Formula  Symmetry  Case  Functional  Result  experimental value
ordered Sn₀.₇₅Ge₀.₂₅O₂  I4̄2m  ε_biax = -2.4% in the (001) plane  PBEsol  lattice constant a 4.834 Å; cell parameter along the c axis 10.92 Å; volumetric mass density 7.246 g cm⁻³; average nearest-neighbour interatomic distance 1.911 Å; min. O–1NN distance 1.779 Å; longest O bond length in the first coordination shell 2.252 Å  -
NbLiO₃  P2₁/c  uniaxial [010] strain of +1.5%  PBEsol  lattice constant a 6.143 Å; cell parameter along the b axis 8.314 Å; cell parameter along the c axis 9.390 Å; volumetric mass density 4.096 g cm⁻³; average nearest-neighbour interatomic distance 1.905 Å; min. Li–1NN distance 1.905 Å  unstrained NbLiO3 (point group 3m, R3c): density 4.7 g/cm³ (single crystal)